interstitial C at the asymmetric 61.9° grain boundary (1 -5 5)/(-7 -1 1) (Σ17) in bcc Mo, site ranked 54 of 64 from the most stable by a learned potential, 0.71 solute atoms per nm²
functional: r2SCAN
remark: not checked against measurements
solute segregation energy with respect to the most stable solute site in bulk Mo (negative for attraction): -0.07 eV